r2SCAN predicts that Co at the Fe position (CoFe) in perovskite SrFeO3 (1 in 8) (remark: doubtful: the run may have ended in a false, metastable or unconverged electronic or spin state) has a density of states within about 0.4 eV of the Fermi level of 0.208 states/eV per atom, a spin polarisation near the Fermi level of -22.72 %, a net spin moment of the cell of 27.94 μB and a largest spin moment on one atom of 3.319 μB.

HSE06 gives SrCaAg4Al4 [Imma, #74] a density of states within about 0.4 eV of the Fermi level of 0.428 states/eV per atom and an energy of mixing from SrAg2Al2 and CaAg2Al2 in the P4/nmm structure of 0.111 meV/atom.

OFR2 gives a neutral Co monovacancy (VCo) in NbCo2Cu [Fm-3m, #225] (32-atom cell, from the pure elements) (remark: doubtful: it includes the strain energy of another functional's geometry) a formation energy of 1.16 eV.

optPBE-vdW gives a neutral Te-on-In antisite (TeIn) in Ni2InTe [Pbcm, #57] (32-atom cell) a density of states within about 0.4 eV of the Fermi level of 0.569 states/eV per atom.

vdW-DF-C09 predicts that a (010)-oriented Mg5VRh6 surface [Cmmm, #65] (12.9 Å film) has a density of states within about 0.2 eV of the Fermi level of 0.445 states/eV per atom.

r2SCAN predicts that Nb at the Ta position (NbTa) in Ta2Ir6B [Fm-3m, #225] (1 in 8) has a lattice constant a of 7.995 Å, a mean distance from the doped site to its 12 nearest neighbours of 2.833 Å and a change in volume per atom of 0.004 %.

PET-OMat-S (machine-learned potential) gives SrIr2As2 [I4/mmm, #139] a bulk modulus of 85 GPa.

r2SCAN+SOC gives Pt at the W position (PtW) in BaWO4 [C2/c, #15] (1 in 4) a substitution energy of 10.77 eV.

PBEsol predicts that a neutral Se-on-Sn antisite (SeSn) in LaSnSe [P4/nmm, #129] (24-atom cell) has a density of states within about 0.4 eV of the Fermi level of 0.516 states/eV per atom.

r2SCAN gives Cu at the Ni position (CuNi) (next to 4 C) in CsNiC2N2Cl [I4/mmm, #139] (1 in 4) a lattice constant a of 7.196 Å, a lattice constant c of 10.86 Å, a mean distance from the doped site to its 4 nearest neighbours of 1.951 Å and a change in volume per atom of 1.213 %.

r2SCAN predicts that a (0001)-oriented slab of AsTe2 (about 11 Å thick, with S for the outermost Te) has a work function of 5.69 eV.

LDA predicts that the neutral H interstitial (H_i) in AlSCl [P21/m, #11] (48-atom cell, from the pure elements) (remark: doubtful: it includes the strain energy of another functional's geometry) has a formation energy of 1.91 eV.